Crystal, Case, Functional, Remark, Maximum protrusion of film nitrogen beyond the film's outermost cations [Å]
parallel-plate capacitor of wurtzite-type AlN(0001) with both Pt(111) plates grounded, "8 cation planes thick, fcc Pt strained to fit the film, single domain, with 1/3 F added for each outermost cation at its top interface, polarized toward the top interface, at the interface that the polarization points toward", r²SCAN+rVV10, not checked against measurements; an electrode reconstructed; the film reconstructed here, 0.46